First-principles data

[DFT (PBE)] Al3InAs4 (P-43m): density ρ = 4.132 g/cm3, mean NN distance = 2.512 Å, lattice parameter a = 5.839 Å, mean nearest-neighbour (NN) distance of arsenic for a coordination number of 4 = 2.530 Å
[DFT (PBEsol)] Ca₂NbO₆Ti (P4/mmm): density ρ = 4.383 g/cm3, mean NN distance = 2.113 Å, lattice parameter a = 5.529 Å, c-axis lattice parameter = 3.928 Å, mean nearest-neighbour (NN) distance of calcium for a coordination number of 12 = 2.769 Å
[DFT (PBEsol)] Al₂Co₃Fe (P3̄m1): density ρ = 7.111 g/cm3, mean NN distance = 2.418 Å, lattice parameter a = 3.975 Å, c-axis lattice parameter = 4.890 Å, mean nearest-neighbour (NN) distance of iron for a coordination number of 8 = 2.433 Å, mean nearest-neighbour (NN) distance of aluminum for a coordination number of 8 = 2.440 Å
[DFT (PBE)] Ge₄Pd₃Pt₅Si₄ (Cm): density ρ = 10.99 g/cm3, mean NN distance = 2.476 Å, lattice parameter a = 11.62 Å, lattice constant b = 7.232 Å, c-axis lattice parameter = 8.429 Å, lattice angle β of the conventional cell = 133.6 degrees
[DFT (PBE)] GeHf₂N₈Si₃ (Pm): density ρ = 5.799 g/cm3, mean NN distance = 1.807 Å, lattice parameter a = 7.914 Å, lattice constant b = 3.108 Å, c-axis lattice parameter = 8.037 Å, lattice angle β of the conventional cell = 114.9 degrees
[DFT (PBEsol)] GePd₈Si₇ (Pm): density ρ = 7.910 g/cm3, mean NN distance = 2.439 Å, lattice parameter a = 5.612 Å, lattice constant b = 6.837 Å, c-axis lattice parameter = 6.131 Å, lattice angle β of the conventional cell = 90.02 degrees
[DFT (PBEsol)] NbTa (Pm3̄m): density ρ = 12.93 g/cm3, mean NN distance = 2.837 Å, mean nearest-neighbour (NN) distance of tantalum for a coordination number of 8 = 2.837 Å, mean nearest-neighbour (NN) distance of niobium for a coordination number of 8 = 2.837 Å
[r2SCAN meta-GGA] Cs3RbAu7Sn2 (R3m): density ρ = 8.552 g/cm3, mean NN distance = 2.967 Å, lattice parameter a = 6.921 Å, c-axis lattice parameter = 29.49 Å, mean nearest-neighbour (NN) distance of cesium for a coordination number of 17 = 3.952 Å, mean nearest-neighbour (NN) distance of rubidium for a coordination number of 17 = 4.005 Å
[DFT (PBEsol)] Ag₃Cu₃In₂ (Pmm2): density ρ = 9.337 g/cm3
[DFT (PBEsol)] CdHgS₂Se₂Zn₂ (Pm): density ρ = 5.859 g/cm3, mean NN distance = 2.417 Å, lattice parameter a = 6.984 Å, lattice constant b = 4.044 Å, c-axis lattice parameter = 7.074 Å, lattice angle β of the conventional cell = 109.2 degrees
[DFT (PBEsol)] Cd₂HgSe₃Te₃Zn₃ (P31m): density ρ = 6.103 g/cm3, mean NN distance = 2.588 Å, lattice parameter a = 7.390 Å, c-axis lattice parameter = 7.141 Å, mean nearest-neighbour (NN) distance of mercury for a coordination number of 4 = 2.729 Å, mean nearest-neighbour (NN) distance of cadmium for a coordination number of 4 = 2.713 Å
[r2SCAN meta-GGA] CHfSiZr (Pmc2₁): density ρ = 8.946 g/cm3, mean NN distance = 2.355 Å, lattice parameter a = 3.399 Å, lattice constant b = 5.033 Å, c-axis lattice parameter = 6.724 Å, mean nearest-neighbour (NN) distance of zirconium for a coordination number of 7 = 2.612 Å
[DFT (PBE)] In4Sb3As (P-43m): density ρ = 5.371 g/cm3, mean NN distance = 2.779 Å, lattice parameter a = 6.527 Å, mean nearest-neighbour (NN) distance of antimony for a coordination number of 4 = 2.860 Å, mean nearest-neighbour (NN) distance of arsenic for a coordination number of 4 = 2.731 Å
[DFT (PBEsol)] Al₃GaO₆ (R3): density ρ = 4.635 g/cm3, mean NN distance = 1.873 Å, lattice parameter a = 4.831 Å, c-axis lattice parameter = 13.12 Å, mean nearest-neighbour (NN) distance of aluminum for a coordination number of 6 = 1.921 Å
[DFT (PBEsol)] TaMo3 (Fm-3m): density ρ = 12.30 g/cm3, mean NN distance = 2.739 Å, lattice parameter a = 6.325 Å, mean nearest-neighbour (NN) distance of molybdenum for a coordination number of 8 = 2.739 Å, mean nearest-neighbour (NN) distance of tantalum for a coordination number of 8 = 2.739 Å
[DFT (PBE)] Al₃Cd₂InO₈ (R3̄m): density ρ = 5.579 g/cm3, mean NN distance = 2.004 Å, lattice parameter a = 6.019 Å, c-axis lattice parameter = 15.61 Å, mean nearest-neighbour (NN) distance of indium for a coordination number of 6 = 2.185 Å, mean nearest-neighbour (NN) distance of aluminum for a coordination number of 6 = 1.967 Å
[r2SCAN meta-GGA] Mn₂O₈SSe (Amm2): density ρ = 3.842 g/cm3, mean NN distance = 1.650 Å, lattice parameter a = 6.784 Å, lattice constant b = 5.443 Å, c-axis lattice parameter = 8.167 Å, mean nearest-neighbour (NN) distance of sulfur for a coordination number of 4 = 1.480 Å
[DFT (PBE)] GaSc₃SeTe₅ (Pm): density ρ = 5.016 g/cm3, mean NN distance = 2.755 Å, lattice parameter a = 7.178 Å, lattice constant b = 4.042 Å, c-axis lattice parameter = 10.75 Å, lattice angle β of the conventional cell = 102.0 degrees
[DFT (PBEsol)] Cs6KRbBr4I4 (C2/m): density ρ = 3.755 g/cm3, mean NN distance = 3.596 Å, lattice parameter a = 34.06 Å, lattice constant b = 5.131 Å, c-axis lattice parameter = 8.887 Å, lattice angle β of the conventional cell = 94.98 degrees
[DFT (PBEsol)] C₃GeSiSn (Cm): density ρ = 5.566 g/cm3, mean NN distance = 1.950 Å, lattice parameter a = 5.708 Å, lattice constant b = 9.886 Å, c-axis lattice parameter = 8.104 Å, lattice angle β of the conventional cell = 90.01 degrees
[DFT (PBEsol)] AgAu (P4/mmm): density ρ = 15.12 g/cm3, mean NN distance = 2.850 Å, mean nearest-neighbour (NN) distance of gold for a coordination number of 12 = 2.872 Å, mean nearest-neighbour (NN) distance of silver for a coordination number of 12 = 2.872 Å
[DFT (PBEsol)] LiMo₂NaO₆ (R32): density ρ = 4.836 g/cm3, mean NN distance = 2.003 Å, lattice parameter a = 5.325 Å, c-axis lattice parameter = 13.33 Å, mean nearest-neighbour (NN) distance of sodium for a coordination number of 12 = 2.699 Å, mean nearest-neighbour (NN) distance of lithium for a coordination number of 12 = 2.693 Å
[DFT (PBEsol)] AlBN2 (P-4m2): density ρ = 3.389 g/cm3, mean NN distance = 1.693 Å, mean nearest-neighbour (NN) distance of boron for a coordination number of 4 = 1.643 Å, mean nearest-neighbour (NN) distance of aluminum for a coordination number of 4 = 1.842 Å
[DFT (PBEsol)] C₅Hf₃NZr₃ (P31m): density ρ = 9.924 g/cm3, mean NN distance = 2.290 Å, lattice parameter a = 5.649 Å, c-axis lattice parameter = 5.348 Å, mean nearest-neighbour (NN) distance of nitrogen for a coordination number of 6 = 2.289 Å, mean nearest-neighbour (NN) distance of carbon for a coordination number of 6 = 2.314 Å